{"formula": "bilayer with bismuth oxybromide on top of tin disulfide", "xc": "r²SCAN+rVV10", "binding energy E_b [meV/Å^2]": 11.6, "interlayer distance [Å]": 3.41, "interface dipole (ID) [eV]": -0.0541}
{"formula": "interface between lutetium and a-SiO2", "xc": "r²SCAN", "remark": "a learned potential made the glass", "metal gate effective work function [eV]": 3.29, "work function of the metal surface exposed by separating the interface [eV]": 2.98, "unrelaxed work of separation [J m⁻²]": 3.99}